La4Ga2Al4SnGe (Imm2) by r2SCAN+SOC => electronic DOS in a window of about ±0.4 eV centered on the Fermi energy 0.421 states/eV per atom
monoclinic In$_{3}$Zn$_{3}$AsP$_{2}$Te$_{3}$ (Cm) by MACE-MPA-0+D3(BJ) (machine-learned potential) => G$_{Hill}$ 22.04 GPa, Hill Young's modulus E$_{H}$ 58.95 GPa, Γ-point frequency of the computational cell's topmost phonon branch 327.2 cm-1, mixing enthalpy with respect to R3m ZnInAsTe and R3m ZnInPTe -4.691 meV atom⁻¹, Poisson's ratio (Voigt–Reuss–Hill average) 0.337, speed of sound (longitudinal, polycrystalline) 4.099 km/s
MgZn4Se2Te3 (I-4m2), -2.4% uniaxial strain along [001] by HISS+SOC => calculated bandgap energy 2.21 eV
orthorhombic PNO$_{2}$F$_{6}$ (Cmmm), under 1.5 GPa by HSE06+D3 => minimum optical phonon frequency ω$_{min}$ at the Γ point (imaginary modes negative) 32.76 cm-1
RhNiCuSi (F-43m) by HSE06 => calculated bandgap energy 0.00 eV
Rh2PdAuNi4Ge4 (I4mm), -0.8% biaxial strain in the (001) plane by PBEsol => minimum optical phonon frequency ω$_{min}$ at the Γ point (imaginary modes negative) 63.17 cm-1
Sn4SiS4Se6 (P3m1) by HSE06+D3(BJ) => calculated bandgap energy 0.95 eV
hexagonal silver copper aluminum oxide (AgCuAl$_{2}$O$_{4}$) (P$\bar{6}$m2), biaxially strained by -3.6% in the (0001) plane by M06-SX => calculated bandgap energy 2.85 eV
orthorhombic magnesium aluminum oxide (Mg$_{2}$Al$_{2}$O$_{5}$) (Ima2) by PBEsol => formation energy -2.85 eV atom⁻¹
Ru5Ga (Cmmm) by HSE06 => calculated bandgap energy 0.00 eV
orthorhombic La$_{2}$Zn$_{2}$GeIn (Amm2) by PBEsol => electronic DOS in a window of about ±0.4 eV centered on the Fermi energy 0.660 states/eV per atom, Γ-point frequency of the computational cell's topmost phonon branch 207.7 cm-1
cubic AgF6Fr2Ga (Fm-3m) by PBEsol => electron effective mass 0.38 m0
monoclinic barium strontium cadmium sulfide (Ba$_{3}$SrCd$_{2}$S$_{6}$) (Cm) by PET-OMat-S (machine-learned potential) => V/N 28.8 Å3/atom
trigonal beryllium mercury zinc sulfide (BeHgZnS$_{3}$) (P3m1) by PET-OMAD-S+D3(BJ) (machine-learned potential) => V/N 18.6 Å3/atom
tetragonal Mn$_{4}$Mg$_{4}$Si$_{3}$Ge (I4mm), uniaxial strain ∥ [110]: +0.5% by r2SCAN (remark: not the ground state; doubtful: the cells may be in different spin or electronic states, so their differences needn't come from the stated change) => electronic DOS in a window of about ±0.4 eV centered on the Fermi energy 0.528 states/eV per atom, spin polarization near E$_{F}$ -1.53 %, maximum spin magnetic moment on a single atom 3.155 Bohr magnetons, strain energy E$_{s}$ -0.447 meV atom⁻¹, axial stress under uniaxial loading (tensile positive) -1.702 GPa
cubic thallium indium palladium fluoride (TlInPd$_{2}$F$_{6}$) (Fm$\bar{3}$m) by HSE06 => Γ-point frequency of the computational cell's topmost phonon branch 417.5 cm-1, mixing enthalpy with respect to Pm$\bar{3}$m TlPdF$_{3}$ and Pm$\bar{3}$m InPdF$_{3}$ -0.052 meV atom⁻¹